Calculated properties

Task: estimate the DFT-PBEsol result for a 2D sheet of niobium disulphide.
Answer: mean distance to the nearest neighbour 2.461 Å, height between the outermost atoms 3.082 Å, lattice constant a 3.323 Å and mean distance from the Nb site to its 6 nearest neighbours 2.461 Å

Task: estimate the rev-vdW-DF2 result for VPt2Se6 (P-3m1) (cell parameters taken from VSn2Se6).
Answer: mean distance to the nearest neighbour 2.547 Å and mean distance from the Pt site to its 6 nearest neighbours 2.535 Å

Q: What does DFT-PBEsol give for a 2D sheet of indium monoselenide (biaxially strained in plane by +0.75%)?
A: The mean distance to the nearest neighbour is 2.648 Å, the height between the outermost atoms is 5.314 Å, the shortest distance from In to its first shell of neighbours is 2.648 Å and the longest distance from In to its first shell of neighbours is 2.777 Å.

Q: What does DFT-PBEsol give for In2Al3P2As3 (R3m) (-1.5% (11-20) biaxial strain, out-of-plane dimension fixed)?
A: The mean distance to the nearest neighbour is 2.412 Å, the shortest distance from Al to its first shell of neighbours is 2.332 Å and the longest distance from Al to its first shell of neighbours is 2.459 Å.

Task: estimate the DFT (LDA) result for a 2D sheet of Mo3S4Se2 (biaxially strained in plane by +1%).
Answer: mean distance to the nearest neighbour 2.409 Å, height between the outermost atoms 3.247 Å, shortest distance from Se to its first shell of neighbours 2.502 Å and longest distance from Se to its first shell of neighbours 2.507 Å

Task: estimate the DFT-PBE result for ferroelectric lithium tantalate (R3c) (+2.4% (0001) biaxial strain, out-of-plane dimension fixed).
Answer: mean distance to the nearest neighbour 1.981 Å, shortest distance from Li to its first shell of neighbours 2.175 Å and longest distance from Li to its first shell of neighbours 2.316 Å

Q: What does DFT-PBE give for a 2D sheet of WMoS2Se2 (biaxially strained in plane by +1.5%)?
A: The mean distance to the nearest neighbour is 2.469 Å, the height between the outermost atoms is 3.344 Å, the shortest distance from S to its first shell of neighbours is 2.428 Å and the longest distance from S to its first shell of neighbours is 2.433 Å.

Task: estimate the DFT-PBEsol result for magnesium phosphide (P-3m1) (+1% (0001) biaxial strain, out-of-plane dimension fixed).
Answer: mean distance to the nearest neighbour 2.599 Å, shortest distance from P to its first shell of neighbours 2.537 Å and longest distance from P to its first shell of neighbours 2.845 Å

Q: What does r2SCAN+D3(BJ) give for Mo3ReS6Se2 (P3m1) (+4.5% [1-100]/[11-20] shear strain)?
A: The mean distance to the nearest neighbour is 2.402 Å, the shortest distance from S to its first shell of neighbours is 2.353 Å and the longest distance from S to its first shell of neighbours is 2.428 Å.

Q: What does DFT-r2SCAN give for GeBi2S2Te2 (Imm2) (cell parameters taken from GeIn2S2Te2)?
A: The mean distance to the nearest neighbour is 2.637 Å and the mean distance from the Bi site to its 6 nearest neighbours is 2.898 Å.

Task: estimate the DFT-PBE result for HfTiB2 (R-3m) (cell parameters taken from HfTiC2).
Answer: mean distance to the nearest neighbour 2.217 Å and mean distance from the B site to its 6 nearest neighbours 2.252 Å

Task: estimate the DFT-r2SCAN result for a 2D sheet of SnSiS2Se2.
Answer: mean distance to the nearest neighbour 2.439 Å, height between the outermost atoms 2.927 Å, lattice constant a 3.570 Å, lattice constant b 6.232 Å and mean distance from the Si site to its 6 nearest neighbours 2.438 Å

Task: estimate the r2SCAN+rVV10 result for GaB5N5As (P3m1) (cell parameters taken from GaB5N5P).
Answer: mean distance to the nearest neighbour 1.678 Å and mean distance from the As site to its 3 nearest neighbours 2.268 Å

Task: estimate the DFT-PBE result for MgHgZn2O4 (P3m1) (+6.75% shear strain between [0001] and [1-100]).
Answer: mean distance to the nearest neighbour 2.015 Å, shortest distance from Zn to its first shell of neighbours 1.968 Å and longest distance from Zn to its first shell of neighbours 2.043 Å

Q: What does DFT-PBEsol give for LiSbS2 (R-3m) (ε = +2% along [11-20], all other strain components zero)?
A: The mean distance to the nearest neighbour is 2.687 Å, the shortest distance from Sb to its first shell of neighbours is 2.739 Å and the longest distance from Sb to its first shell of neighbours is 2.751 Å.

Q: What does DFT-PBEsol give for InAlCO (P3m1) (+2.4% (0001) biaxial strain, out-of-plane dimension fixed)?
A: The mean distance to the nearest neighbour is 2.015 Å, the shortest distance from Al to its first shell of neighbours is 1.924 Å and the longest distance from Al to its first shell of neighbours is 2.062 Å.